| Compound | Space group | Case | Method | Remark | Result |
|---|---|---|---|---|---|
| HfSeTe | P-3m1 | - | HSE06+D3(BJ) | - | calculated electronic band gap 0.00 eV |
| Cu2ScAlS4 | I-42m | - | PBE0 | - | calculated electronic band gap 3.43 eV |
| AlCu | P6/mmm | -2.4% uniaxial strain along [1-100] | r²SCAN | - | density of states within about 0.2 eV of the Fermi energy 0.282 states/eV per atom; strain-induced change in total energy 3.389 meV/atom; σ (uniaxial, tension positive) -3.343 GPa |
| Mn3Ir | Pm-3n | - | r2SCAN+SOC | not the ground state | magnetic moment 3.00 μB/atom |